First-principles data

With PBE+D3(BJ), we obtain for hafnium disulfide (HfS2) [P-3m1, no. 164] (on the lattice of HfSe2) a nearest-neighbor distance averaged over all atoms of 2.566 angstrom and an average distance from the S site to its 3 nearest neighbors of 2.566 angstrom.
With GGA-PBE, we obtain for SnSi4C [Cm, no. 8] a smallest first-neighbour distance of silicon of 1.879 angstrom and a maximum distance from Si to its first-shell neighbors of 2.607 angstrom.
With GGA-PBEsol, we obtain for CdI2-type cobalt(II) bromide a largest on-site spin moment of 2.388 μ_B. Experimentally, it has an ordered moment of 2.86 μB (for Co, 4.2 K).
With vdW-DF-cx, we obtain for ordered Mg0.5Cd0.5Sn0.5Ge0.5O3 [R3, no. 146] (-3% biaxial strain in the (0001) plane) a calculated bandgap of 1.37 eV.
Calculations on aluminum vanadate (AlVO4) [P-42_1m, no. 113] with GGA-PBEsol yield a unit cell dimension a of 4.542 angstrom, a c-axis length of 5.615 angstrom, a volumetric mass density of 4.069 g/cm3 and a nearest-neighbor distance averaged over all atoms of 1.802 angstrom.
Calculations on ordered Sc0.6In0.2Ga0.2N [Cm, no. 8] with r²SCAN yield a calculated bandgap of 1.45 eV.
With GGA-PBE, we obtain for RhCu [Cmmm, no. 65] (at 12 GPa) a mean atomic volume of 12.7 Å3/atom.
Calculations on niobium nitride (NbN) [P6_3mc, no. 186] with GGA-PBEsol (remark: doubtful: it includes the strain energy of another functional's geometry) yield an E − E(P63/mmc) of 437.1 meV/atom.
Calculations on BeAu4Se6 [R-3m, no. 166] with MACE-MPA-0 (machine-learned potential) yield a mean atomic volume of 26.8 Å3/atom.
With GGA-PBE, we obtain for InAlO3 [R-3c, no. 167] (on the lattice of YAlO3) an effective mass of electrons of 0.27 m₀.
Calculations on ordered Ge0.25Si0.75C [Pmm2, no. 25] with rev-vdW-DF2 yield a unit cell dimension a of 3.147 angstrom, a b of 6.497 angstrom, a c-axis length of 5.530 angstrom, a volumetric mass density of 3.010 g/cm3 and a nearest-neighbor distance averaged over all atoms of 1.717 angstrom.
Calculations on B2AlP2Sb [P3m1] with PBEsol+SOC yield a hole conductivity effective mass (directional harmonic mean) of 0.282 m₀.